atomic Si adsorbed on W(110); rev-vdW-DF2; d(Si_ads–W_surf), shortest: 2.45 angstrom